Calculated properties

Task: estimate the DFT-LDA result for Ga₄N₂PAs (P3m1) (under uniaxial strain of +2.25% in the [0001] direction).
Answer: cell volume per atom 16.0 Å^3/atom

Q: What does DFT (PBE) give for Mo2Nb2CN3 (P3m1)?
A: The cell volume per atom is 10.7 Å^3/atom.